formula, case, method, product-state bond length of the newly formed Ge–Si bond [angstrom]
"stepped silicon (001)-(2×1) surface, rebonded SB edge structure, all other surface sites capped by H", "reaction GeH3* + H* → GeH2* + H2(g) (elimination from an adsorbed fragment; the group's H leaves with the other site's H, and its Ge atom bonds to that site) at two neighbouring rebonded atoms at a step's foot (Si-GeH3 and Si-H), 4.73 nm² supercell", r²SCAN+rVV10, 2.47